DFT results

formula	symmetry	method	result
Th3Al2	P4/mbm	DFT (r2SCAN)	N(EF) with SOC 1.25 per eV per atom
Rb3YPu2S6	C2/m	r2SCAN+rVV10 shifted to the HSE06 gap	calculated offset of the absorption onset above the band gap 0.05 eV; absorption threshold for vertical transitions at α = 10 μm⁻¹ 3.43 eV; α_dir(589 nm) 0.00 per μm; photovoltaic efficiency limit of a 0.5 μm film from direct optical transitions 7.9 %
CeNi4Si	Cmmm	DFT (r2SCAN)	DOS(EF) 0.79 per eV per atom
La2Cr3O12	Fddd	r2SCAN shifted to the HSE06 gap	absorption threshold for vertical transitions at α = 1 μm⁻¹ 3.67 eV; calculated offset of the absorption onset above the band gap 0.08 eV; absorption threshold for vertical transitions at α = 10 μm⁻¹ 4.22 eV; α_dir(589 nm) 0.00 per μm; photovoltaic efficiency limit of a 0.5 μm film from direct optical transitions 0.6 %
ZrTiTa2	F-43m	DFT (r2SCAN)	plasma frequency 5.64 eV; vF,rms 4.32 ×10⁵ m/s; ρλ 7.20 ×10⁻¹⁶ Ω m²; charge-current spin polarization Pj 26 %
Cs2RbNbTe4	I-42m	r2SCAN+rVV10	cesium 5p occupation number per atom 6.0; Cs 5p-band center vs. VBM (occupied states) -8.23 eV; rubidium 4p occupation number per atom 6.0; Rb 4p-band center vs. VBM (occupied states) -10.98 eV; niobium 4d occupation number per atom 4.0; Nb 4d-band center vs. VBM (occupied states) -1.70 eV
Pd4SnSi3	Pm	DFT (r2SCAN)	absorption cross section per particle volume (C_abs/V) for a small sphere immersed in water, 400 to 700 nm 14 μm²/μm³; absorption cross section per particle volume (C_abs/V) for a small sphere immersed in water, 700 to 1350 nm 6.7 μm²/μm³
MgAg2Zn	Imm2	DFT (r2SCAN)	formation energy from the elements -0.12 eV atom⁻¹
Y3Rh2Au3	P-62m	DFT (r2SCAN)	average volume per atom 20.7 Å³ per atom
CuNi(SO4)2	P21/c	r2SCAN+U	Néel temperature 32 K; magnetic ordering temperature in the mean-field approximation 41 K; Curie–Weiss temperature -35 K; magnon bandwidth W 23 meV; maximum magnon velocity v_max 7.1 km s⁻¹; lowest magnon propagation speed 4.0 km s⁻¹
CaYPt4Si4	P4mm	DFT (r2SCAN)	shear modulus 35.1 GPa; tensile modulus 97.9 GPa; Poisson's ratio (μ) 0.39; density ρ 9.82 g/cm3; bulk modulus (K) 150 GPa; universal anisotropy index A^U 5.4
Ca2ScPt2	C2/c	DFT (r2SCAN)	elastic stiffness C11 94.2 GPa; elastic stiffness C12 48.1 GPa; elastic stiffness C13 70.9 GPa; elastic stiffness C22 73.2 GPa; elastic stiffness C23 52.9 GPa; elastic stiffness C33 106 GPa